{"formula": "orthorhombic CaYRh₂Ga", "sg": "Imm2", "xc": "r2SCAN meta-GGA", "absorption cross section per unit volume of a small sphere in water from 400 to 700 nm [μm²/μm³]": 17, "absorption cross section per unit volume of a small sphere in water from 700 to 1350 nm [μm²/μm³]": 6.4}